First-principles data

Q: What does RPBE//rev-vdW-DF2 give for the surface reaction N2H4(ads) → 2 NH2(ads) on Mo(321) with 1.8 preadsorbed acetylacetonate ligands per nm² (1.67 nm² cell, acac: acetylacetonate) (remark: the layer has a lower arrangement that the search missed; any barrier to entering the layer is left out)?
A: The ETS − E(gas-phase reactant) is -0.73 eV.